| formula | symmetry | theory | shear modulus [GPa] | Young's modulus [GPa] |
|---|---|---|---|---|
| KBa2Ge3SbSe | C2/m, no. 12 | r²SCAN+rVV10 | 19 | 47 |
| Cu3POSe3 | Cm, no. 8 | DFT-r2SCAN | 22 | 59 |